SiF2* → SiF* + F* on Ru(0001) / r2SCAN+rVV10//rev-vdW-DF2 (remark: not checked against measurements) / ΔE_r (each adsorbed species calculated separately) 0.52 eV
AlF* dissociation to Al* and F* on the Rh(111) surface / r2SCAN+rVV10//rev-vdW-DF2 (remark: this method puts whole depositions too far uphill; the slab's lower magnetic state isn't used) / ΔE_r (each adsorbed species calculated separately) 2.09 eV
reaction Mo(N(CH3)2)4* + O* → Mo(CH3NCH2)(N(CH3)2)3* + OH* on Mo(111) / r2SCAN+rVV10//rev-vdW-DF2 (remark: this method puts whole depositions too far uphill) / ΔE_r (each adsorbed species calculated separately) -0.58 eV
CH3N(CH3)CCH2(ads) → CH3N(CH3)CCH(ads) + H(ads) on NiAl(110) with mixed Al/Ni termination / rev-vdW-DF2 (remark: not checked against measurements) / ΔE_r (each adsorbed species calculated separately) 0.16 eV
amorphous SiO2 with 4.1 OH per nm², reaction [C4H12NSi]* + Ru(C6H6)(chd) → [C4H12NSi]Ru(C6H6)* + chd (Ru(C6H6)(chd) = (benzene)(1,3-cyclohexadiene)ruthenium) at a full inhibitor layer of bis(dimethylamino)dimethylsilane (bound by SiMe2(NMe2)2 + H* → SiC4H12N* + C2H7N; 2.1 per nm²), 1.45 nm² cell / HSE06-D3(BJ)//r2SCAN+rVV10 (remark: not checked against measurements; one patch of a glass that a learned potential made; the separated products may be too high; the slab has a lower form) / reaction energy from the separated reactants to the separated products 2.55 eV
clean TiN(100), reaction SiMe2(tBu)(NMe2) → C8H20NSi* + H* (by C-H scission, with the H going to the surface's N; SiMe2(tBu)(NMe2) = (tert-butyl)(dimethylamino)dimethylsilane), in-plane cell area 1.16 nm² / r2SCAN+rVV10 (remark: not checked against measurements) / reaction energy before product desorption, relative to the separated reactants -0.19 eV
surface reaction H2O(ads) + O(ads) → 2 OH(ads) on Al-terminated Al3Ta(110) / r2SCAN+rVV10//rev-vdW-DF2 (remark: not checked against measurements) / ΔE_r (each adsorbed species calculated separately) -0.84 eV
a-Al2O3 (7.2 OH/nm²), reaction [C6H5S]* + MoCl5 → Cl* + [C6H5S]MoCl4 at a full inhibitor layer of benzenethiol (bound by PhSH + OH* → C6H5S* + H2O; 2.7 per nm²), in-plane cell area 1.11 nm² / rev-vdW-DF2//r2SCAN+rVV10 (remark: not checked against measurements; one patch of a glass that a learned potential made; the slab has a lower form) / reaction energy from the separated reactants to the separated products -0.67 eV